Task: estimate the HISS result for an H interstitial near the Al2O3/GaN(0001) interface (5.1 Å into the GaN from interface 2, the N face, (000-1), of GaN against Al2O3, bonded to 1 N at charge +1, bonded to 3 Ga at charge -1) (remark: one site in one model; a metastable level in HSE06; the same calculation in HSE06 missed its lab check).
Answer: transition level above valence band of GaN (0/-1) 2.34 eV